{"formula": "tetragonal ordered Zr2Sn0.75Ge0.25", "sg": "P422", "xc": "r²SCAN+rVV10", "density of states within about 0.4 eV of the Fermi energy [states/eV per atom]": 0.512}
{"formula": "rhombohedral Pb2CdSnSe4", "sg": "R3m", "case": "uniaxially strained by -1.6% along [0001]", "xc": "DD-PBE0", "theoretical E_gap [eV]": 0.42}